DFT results

(1 0 0)-oriented tetragonal ZrAl$_2$Si surface in #139, 5.7 Å film
functional: r²SCAN
surface energy: 1.76 J/m²

tetragonal ordered Mg$_{0.25}$Cd$_{0.5}$Hg$_{0.25}$Se in #121
functional: LDA
calculated band gap: 0.66 eV

1T-titanium ditelluride, Bi$_{Ti}$ center, 1 in 9
functional: HSE06+D3(BJ)
substitution energy: 3.12 eV

triclinic TaV$_2$Ir$_3$Rh$_3$Co$_3$ in #2
functional: BEEF-vdW
volume: 13.5 Å³ per atom

cubic NbVMo$_2$ in #225
functional: HSE06
density of states within about 0.4 eV of the Fermi level: 0.605 states/eV per atom

rhombohedral Ge$_3$C in #166
functional: MACE-MPA-0 (machine-learned potential)
shear modulus (Hill average): 19.97 GPa
Young's modulus (Hill average): 54.36 GPa
elastic constant C11: 96.26 GPa
elastic constant C12: 47.64 GPa
elastic constant C13: 46.57 GPa
elastic constant C33: 115.5 GPa

monoclinic Ba$_2$GeAs$_2$ in #14, In$_{Ge}$ center, 1 in 8
functional: r²SCAN
net spin moment of the cell: 1 μB
largest spin moment on one atom: 0.094 μB

monoclinic Nb$_3$B$_4$ in #12, Ta$_{Nb}$ center (7-fold site), 1 in 15
functional: r²SCAN
lattice constant a: 4.559 Å
lattice constant b: 14.09 Å
lattice constant c: 3.144 Å
mean distance from the doped site to its 7 nearest neighbours: 2.409 Å
change in volume per atom: -0.097 %